Computed values

CdLiFrSe2 (I-4m2) | r²SCAN+rVV10 | electrons per atom (filled shells, Cd 4d) 10 | band centre from the valence band top (filled shells, Cd 4d) -7.81 eV | electrons per atom (filled shells, Se 4p) 5.2 | band centre from the valence band top (filled shells, Se 4p) -1.37 eV
HfVGe (P4/nmm) | r2SCAN meta-GGA | electrons per atom (filled shells, Hf 5d) 3.1 | band centre from the Fermi level (filled shells, Hf 5d) -2.19 eV | electrons per atom (filled shells, V 3d) 4.0 | band centre from the Fermi level (filled shells, V 3d) -1.65 eV | electrons per atom (filled shells, Ge 4s) 1.3 | band centre from the Fermi level (filled shells, Ge 4s) -9.46 eV
Pu3CaCs2O12 (P-1) | r²SCAN+U | electrons per atom (filled shells, O 2p) 4.5 | band centre from the valence band top (filled shells, O 2p) -2.65 eV
C6H5BrN2O (P21/c) | r²SCAN+rVV10 | electrons per atom (filled shells, C 2p) 2.6 | band centre from the valence band top (filled shells, C 2p) -4.95 eV | electrons per atom (filled shells, H 1s) 0.6 | band centre from the valence band top (filled shells, H 1s) -6.31 eV | electrons per atom (filled shells, O 2p) 4.7 | band centre from the valence band top (filled shells, O 2p) -2.64 eV
CoPuO4 (Cmmm) | r²SCAN+U | electrons per atom (filled shells, O 2p) 4.6 | band centre from the valence band top (filled shells, O 2p) -3.15 eV
PuNiPbO6 (P-31c) | r²SCAN+U | electrons per atom (filled shells, Pb 6s) 1.0 | band centre from the valence band top (filled shells, Pb 6s) -7.39 eV | electrons per atom (filled shells, Pb 6p) 0.8 | band centre from the valence band top (filled shells, Pb 6p) -4.16 eV | electrons per atom (filled shells, Ni 3d) 8.2 | band centre from the valence band top (filled shells, Ni 3d) -2.83 eV
CaScAg2 (P4/mmm) | r2SCAN meta-GGA | electrons per atom (filled shells, Sc 3d) 1.9 | band centre from the Fermi level (filled shells, Sc 3d) -1.68 eV | electrons per atom (filled shells, Ag 4d) 9.8 | band centre from the Fermi level (filled shells, Ag 4d) -5.21 eV
ZnCuPtTi (F-43m) | r2SCAN meta-GGA | electrons per atom (filled shells, Zn 3d) 10 | band centre from the Fermi level (filled shells, Zn 3d) -7.39 eV
ordered BaGe0.5Si1.5 (Fmmm) | r2SCAN meta-GGA | electrons per atom (filled shells, Si 3p) 3.2 | band centre from the Fermi level (filled shells, Si 3p) -3.40 eV
double perovskite NbLa2LiO6 | r2SCAN meta-GGA | electrons per atom (filled shells, La 5d) 1.1 | band centre from the valence band top (filled shells, La 5d) -2.23 eV | electrons per atom (filled shells, La 4f) 0.2 | band centre from the valence band top (filled shells, La 4f) -1.26 eV | electrons per atom (filled shells, Nb 4d) 2.5 | band centre from the valence band top (filled shells, Nb 4d) -3.18 eV
GaPt3Y2Ge4 (P-4m2) | r2SCAN meta-GGA | electrons per atom (filled shells, Ga 4p) 2.2 | band centre from the Fermi level (filled shells, Ga 4p) -4.95 eV | electrons per atom (filled shells, Ge 4s) 1.4 | band centre from the Fermi level (filled shells, Ge 4s) -9.46 eV | electrons per atom (filled shells, Ge 4p) 2.9 | band centre from the Fermi level (filled shells, Ge 4p) -4.19 eV
MnMgGeO4 (Imma) | r²SCAN+U | electrons per atom (filled shells, O 2p) 5.2 | band centre from the valence band top (filled shells, O 2p) -4.85 eV
CuTlFr2F6 (Fm-3m) | r2SCAN meta-GGA | electrons per atom (filled shells, Tl 6s) 1.8 | band centre from the valence band top (filled shells, Tl 6s) -2.49 eV | electrons per atom (filled shells, Tl 6p) 0.5 | band centre from the valence band top (filled shells, Tl 6p) -4.34 eV | electrons per atom (filled shells, Cu 3d) 8.7 | band centre from the valence band top (filled shells, Cu 3d) -3.70 eV
LaAuZnGe2 (I-4m2) | r2SCAN meta-GGA | electrons per atom (filled shells, La 5d) 2.2 | band centre from the Fermi level (filled shells, La 5d) -3.20 eV | electrons per atom (filled shells, La 4f) 0.2 | band centre from the Fermi level (filled shells, La 4f) -1.82 eV | electrons per atom (filled shells, Au 5d) 9.6 | band centre from the Fermi level (filled shells, Au 5d) -5.72 eV
NbTa2B6 (P6/mmm) | r2SCAN meta-GGA | electrons per atom (filled shells, Ta 5d) 3.9 | band centre from the Fermi level (filled shells, Ta 5d) -4.96 eV | electrons per atom (filled shells, Nb 4d) 4.2 | band centre from the Fermi level (filled shells, Nb 4d) -4.66 eV | electrons per atom (filled shells, B 2p) 2.5 | band centre from the Fermi level (filled shells, B 2p) -6.63 eV
tetragonal potassium manganese fluoride (I4/mcm) | r²SCAN+U | electrons per atom (filled shells, K 3p) 6.0 | band centre from the valence band top (filled shells, K 3p) -12.39 eV | electrons per atom (filled shells, Mn 3d) 5.2 | band centre from the valence band top (filled shells, Mn 3d) -1.56 eV | electrons per atom (filled shells, F 2p) 5.8 | band centre from the valence band top (filled shells, F 2p) -4.11 eV
Pd8Ca (I4/mmm) | r2SCAN meta-GGA | electrons per atom (filled shells, Pd 4d) 9.4 | band centre from the Fermi level (filled shells, Pd 4d) -2.33 eV
Mg9Si5 (R-3) | r2SCAN meta-GGA | electrons per atom (filled shells, Si 3p) 4.3 | band centre from the valence band top (filled shells, Si 3p) -2.53 eV
NpK3Se4 (P2/c) | r²SCAN+rVV10 | electrons per atom (filled shells, K 3p) 6.0 | band centre from the valence band top (filled shells, K 3p) -13.04 eV | electrons per atom (filled shells, Np 6d) 2.5 | electrons per atom (filled shells, Np 5f) 3.9 | band centre from the valence band top (filled shells, Np 5f) -0.90 eV | electrons per atom (filled shells, Se 4p) 4.7
AlRuCoTi (F-43m) | r2SCAN meta-GGA | electrons per atom (filled shells, Ti 3d) 2.8 | band centre from the valence band top (filled shells, Ti 3d) -2.62 eV | electrons per atom (filled shells, Co 3d) 7.9 | band centre from the valence band top (filled shells, Co 3d) -2.00 eV | electrons per atom (filled shells, Ru 4d) 7.5 | band centre from the valence band top (filled shells, Ru 4d) -2.86 eV
Y4SbPSe2 (P2/m) | r²SCAN+rVV10 | electrons per atom (filled shells, Y 4d) 2.1 | electrons per atom (filled shells, Sb 5s) 1.4 | band centre from the Fermi level (filled shells, Sb 5s) -9.97 eV | electrons per atom (filled shells, Sb 5p) 3.9 | band centre from the Fermi level (filled shells, Sb 5p) -2.97 eV | electrons per atom (filled shells, P 3p) 4.0
La6IrPd2 (P21/c) | r2SCAN meta-GGA | electrons per atom (filled shells, Pd 4d) 9.2 | band centre from the Fermi level (filled shells, Pd 4d) -3.45 eV
NpCa2K3O6 (C2/m) | r²SCAN+U | electrons per atom (filled shells, K 3p) 5.9 | band centre from the valence band top (filled shells, K 3p) -13.74 eV | electrons per atom (filled shells, Np 6d) 1.6 | band centre from the valence band top (filled shells, Np 6d) -3.64 eV | electrons per atom (filled shells, Np 5f) 3.6 | band centre from the valence band top (filled shells, Np 5f) -1.62 eV
C8H24AlGe2P (P-1) | r²SCAN+rVV10 | electrons per atom (filled shells, P 3p) 3.9 | band centre from the valence band top (filled shells, P 3p) -1.69 eV | electrons per atom (filled shells, H 1s) 0.6 | band centre from the valence band top (filled shells, H 1s) -4.67 eV